AlCuPt2 (space group P4/mmm, No. 123), lithium-for-copper substitution (LiCu), site fraction 1/8
functional: DFT-PBEsol
mean density of states in a window of roughly ±0.4 eV centred on EF: 0.224 states/eV per atom

Zn3Cd2STe4 (space group Cm, No. 8)
functional: DFT-PBEsol
calculated ε(lowest unoccupied) − ε(highest occupied): 0.143 eV

Bi2RuLiO6 (space group P21/c, No. 14)
functional: DFT-r2SCAN
remark: not the ground state
calculated widest gap in the density of states around EF: 0.219 eV
calculated ε(lowest unoccupied) − ε(highest occupied): 0.219 eV

YMgGe (space group I4/mmm, No. 139), (001) surface, 15.1-Å-thick slab
functional: DFT-PBEsol
work function Φ: 3.0 eV

Sn6GeO8 (space group P63mc), neutral O vacancy (site 4 of 4), 30-atom cell
functional: DFT-HSE06
calculated widest gap in the density of states around EF: 2.371 eV
calculated ε(lowest unoccupied) − ε(highest occupied): 2.371 eV

In2Y6N (space group Fm-3m, No. 225), (111) surface, 22.1-Å-thick slab
functional: DFT-HSE06
remark: doubtful: it includes the strain energy of another functional's geometry
surface formation energy: 1.0 J/m2

Al6PdLa2, (10-10) slab, thickness ≈ 10 Å, indices referred to the ordered cell, Ga substituted for the outermost Al
functional: DFT-PBEsol
mean density of states in a window of roughly ±0.2 eV centred on EF: 0.478 states/eV per atom

SrGeV2O8 (space group P-3, No. 147)
functional: DFT-HSE06
calculated widest gap in the density of states around EF: 4.805 eV
calculated ε(lowest unoccupied) − ε(highest occupied): 4.805 eV